First-principles data

At the r²SCAN level, interstitial F next to interstitial F in 4H-SiC in P63mc (4H polytype, charge 0) (remark: such values missed their lab check) shows a C 1s binding-energy shift from the defect-free crystal in the initial-state approximation (average of 2 atoms 3.2 Å from the defect center) of 0.24 eV, an initial-state shift in C 1s core-electron binding energy (ΔCEBE) from its perfect-crystal value, for a single atom 3.5 Å from the defect center of -0.04 eV and an initial-state shift in C 1s core-electron binding energy (ΔCEBE) from its perfect-crystal value, for a single atom 3.6 Å from the defect center of 0.17 eV.

At the r²SCAN level, interstitial Ta in tetragonal PbTiO3 in P4mm (remark: the spin is unsure; a lower state may be missing; the guest may have taken a host atom's site; this charge state isn't settled) shows a μ_Ta in the PAW sphere at defect charge state q = +4 of 0.02 μ_B and a μ_Ta in the PAW sphere at defect charge state q = +2 of 0.00 μ_B.